Formula  Symmetry  System  Functional  Remark  Result
L12 Ni3Cu  -  -  revPBE  doubtful  density of states within about 0.2 eV of the Fermi level 1.173 states/eV per atom; spin polarisation near the Fermi level -62.87 %
Zr2HfC3  I4/mmm  -  WC  -  density of states within about 0.2 eV of the Fermi level 0.144 states/eV per atom
elemental selenium  Pmma, No. 51  -  PBE  -  density of states within about 0.2 eV of the Fermi level 0.496 states/eV per atom
FeAl3  Pm-3m, No. 221  (110) plane strained biaxially by -3.6%  rev-vdW-DF2  doubtful  density of states within about 0.2 eV of the Fermi level 0.713 states/eV per atom; mean Fermi velocity 3.630 10⁵ m/s; energy relative to the unstrained cell 29.77 meV/atom; mean in-plane stress, positive in tension -9.961 GPa
NbYCS  R3m, No. 160  at 6 GPa  PBE  -  density of states within about 0.2 eV of the Fermi level 0.271 states/eV per atom; mean Fermi velocity 3.359 10⁵ m/s
Ta2CaBaO6  P4/mmm, No. 123  at 3 GPa  PBE  -  density of states within about 0.2 eV of the Fermi level 0.247 states/eV per atom
VHfSiGe  Pmm2, No. 25  -  BLYP  -  density of states within about 0.2 eV of the Fermi level 0.833 states/eV per atom
SnGe  R3m  +2% biaxial strain in the (0001) plane  RPBE  -  density of states within about 0.2 eV of the Fermi level 0.160 states/eV per atom
auricupride (Cu3Au)  -  at 8 GPa  PW91  -  density of states within about 0.2 eV of the Fermi level 0.257 states/eV per atom
dicobalt phosphide  Fm-3m, No. 225  (001) plane strained biaxially by +2.25%  r2SCAN  -  density of states within about 0.2 eV of the Fermi level 0.483 states/eV per atom; mean Fermi velocity 5.284 10⁵ m/s; energy relative to the unstrained cell 17.23 meV/atom; mean in-plane stress, positive in tension 10.87 GPa
Ti2IrCo2Al  Amm2  +1.5% biaxial strain in the (100) plane  vdW-DF-cx  -  density of states within about 0.2 eV of the Fermi level 0.764 states/eV per atom; energy relative to the unstrained cell 3.999 meV/atom; mean in-plane stress, positive in tension 3.260 GPa
Fe2Mn2N  Pmma, No. 51  +1.5% uniaxial strain parallel to [010]  PBEsol  doubtful  density of states within about 0.2 eV of the Fermi level 1.016 states/eV per atom; spin polarisation near the Fermi level 19.37 %; largest spin moment on one atom 2.613 μB; energy relative to the unstrained cell 2.718 meV/atom; uniaxial stress, positive in tension 5.602 GPa